{"formula": "CoFe₃NiPt (010) surface", "sg": "#38", "case": "5.6 Å film", "xc": "MACE-MPA-0 (machine-learned potential)", "surface energy per unit area [J m⁻²]": 2.17}
{"formula": "Hg₂MgSeTe₂ (100) surface", "sg": "#119", "case": "9.2 Å film", "xc": "PBEsol+D3(BJ)", "remark": "doubtful: it includes the strain energy of another functional's geometry", "surface energy per unit area [J m⁻²]": 0.41}
{"formula": "AgZn₃ (112̄0) surface", "sg": "#187", "case": "4.3 Å film", "xc": "MACE-MPA-0 (machine-learned potential)", "surface energy per unit area [J m⁻²]": 0.78}
{"formula": "CNZr₂ (110) surface", "sg": "#123", "case": "4.6 Å film", "xc": "PET-MAD-S 1.6 (machine-learned potential)", "surface energy per unit area [J m⁻²]": 1.82}
{"formula": "GeC (germanium carbide)", "sg": "#166", "case": "(112̄0) facet, 16.3 Å film", "xc": "DFT-PBE", "surface energy per unit area [J m⁻²]": 1.30}
{"formula": "MoSi₆W₂ (100) surface", "sg": "#12", "case": "11.7 Å film", "xc": "WC", "remark": "doubtful: it includes the strain energy of another functional's geometry", "surface energy per unit area [J m⁻²]": 2.71}
{"formula": "NiRu", "sg": "R-3m", "case": "(11-20) surface, 6.6 Å film", "xc": "MACE-MPA-0 (machine-learned potential)", "surface energy per unit area [J m⁻²]": 2.52}
{"formula": "TaN", "sg": "P-62m", "case": "(10-10) surface, 7.4 Å film", "xc": "MACE-MPA-0 (machine-learned potential)", "surface energy per unit area [J m⁻²]": 1.80}